First-principles data

- tetragonal MnFeLaSi2 (I-4m2): r²SCAN (remark: doubtful) lattice parameter a 4.149 Å, c-axis lattice parameter 10.17 Å, ρ 5.800 g cm⁻³, ⟨dNN⟩ 2.577 Å
- rhombohedral In4C3 (R-3m): HSE lowest zone-center optical phonon frequency (negative if imaginary) 67.62 cm⁻¹